Computed values

formula; symmetry; case; method; result
orthorhombic CuAgMg; Imma, No. 74; -2% uniaxial deformation along [010]; PW91; N(E) within ~0.2 eV of E_F 0.387 states/eV per atom
3R-NbS2; R3m; -; DFT (PBE); "N(E) within ~0.2 eV of E_F 0.870 states/eV per atom; mean Fermi velocity ⟨v_F⟩ 2.474 10⁵ m/s"
tetragonal Nb2SrPbO6; P4/mmm, No. 123; -; LAK; N(E) within ~0.2 eV of E_F 0.313 states/eV per atom
β1-ZnNi; -; -0.5% uniaxial deformation along [110]; DFT (r2SCAN); N(E) within ~0.2 eV of E_F 0.290 states/eV per atom
orthorhombic Ru3MoZr2Si3; Amm2, No. 38; +2% uniaxial deformation along [100]; DFT (r2SCAN); "N(E) within ~0.2 eV of E_F 0.544 states/eV per atom; strain energy per atom 2.513 meV per atom; uniaxial stress σ (positive in tension) 2.627 GPa"
Sn2NbSSe5; -; 2D sheet; DFT (PBE); N(E) within ~0.2 eV of E_F 0.221 states/eV per atom
orthorhombic ZnPbSeTe; Fmmm, No. 69; under an applied pressure of 4 GPa; DFT (LDA); N(E) within ~0.2 eV of E_F 0.440 states/eV per atom
rhombohedral Ta4CN3; R-3m, No. 166; -; DFT (PBE); N(E) within ~0.2 eV of E_F 0.356 states/eV per atom